| crystal | symmetry | case | theory | remark | magnetic moment [μB per atom] |
|---|---|---|---|---|---|
| KSr2RuO5 | Immm, orthorhombic | (010)-oriented surface, 12.2 Å film | r²SCAN | not the ground state | 0.32 |
| RuFeRhGa | F-43m, cubic | (110)-oriented surface, 8.4 Å film | HSE06 | - | 1.19 |
| SrCoAsO6 | P312 | - | PBEsol | - | 0.22 |
| MnRu3Ir2 | P2/m | - | AM05 | - | 0.21 |
| CoNiAl6 | R3m, rhombohedral | (11-20)-oriented surface, 4.1 Å film | r2SCAN+rVV10 | - | 0.35 |
| V3S4 | C2/m | - | PBEsol | - | 0.26 |
| Pt3Ni7 | Pmm2, orthorhombic | (110)-oriented surface, 8.4 Å film | r²SCAN | - | 0.73 |
| IrPtCo6Ni2 | Pm | - | HSEsol | - | 1.43 |
| LiMnPt2Sn2 | P-4m2, tetragonal | - | r²SCAN | - | 0.67 |
| HfFeRhAl | F-43m | (110) surface, 10.8 Å film | PBEsol | - | 0.15 |
| SrCo2PAs | I4mm | (100) surface, 3.8 Å film | PBEsol | doubtful | 0.21 |
| WCo2Ni | I-4m2, tetragonal | (100)-oriented surface, 7.1 Å film | vdW-DF-cx | - | 0.36 |
| Nb5Cr4Fe | P4/mmm, tetragonal | (110)-oriented surface, 8.6 Å film | PBEsol | - | 0.18 |
| Ni5Si | - | (010)-cut slab, about 11 Å thick | LDA | - | 0.01 |
| Ba4CrCuF12 | C2/m, monoclinic | - | PBEsol+U | - | 0.17 |
| MnFeGe | Pnma, orthorhombic | - | HSE06 | - | 1.87 |